Li11MoTc9O40 (Amm2); r²SCAN; computed band gap 2.83 eV